monoclinic C6H6CuN2O4 (C2/c); r2SCAN+rVV10; electrons per atom (filled shells, Cu 3d) 9.2; band centre from the valence band top (filled shells, Cu 3d) -2.11 eV; electrons per atom (filled shells, C 2p) 2.3; band centre from the valence band top (filled shells, C 2p) -6.07 eV; electrons per atom (filled shells, O 2p) 4.8; band centre from the valence band top (filled shells, O 2p) -3.74 eV
triclinic MnSb4O12 (P1); r2SCAN+U; elastic constant (C44) 57.1 GPa; elastic constant (C55) 61.1 GPa; elastic constant (C66) 140 GPa; elastic constant (C14) -9.8 GPa; elastic constant (C15) 7.8 GPa; elastic constant (C16) 11.1 GPa
tetragonal GePoO4 (I4_1/amd); r²SCAN; field gradient Vzz (O) 9.15 ×10²¹ V/m²; field gradient's asymmetry (O) 0.86; quadrupole coupling size (O) 5.67 MHz; highest NQR line (O) 1.53 MHz
C10H14Cu2I2N4Se2 (P21/c); r2SCAN+rVV10; electron mass within layers 3.1 m_e; electron density of states mass 4.6 m_e; effective density of conduction states at 300 K 2.5e+20 per cm³; distance to the next conduction band 0.00 eV; hole mass 8.5 m_e; hole mass within layers 5.8 m_e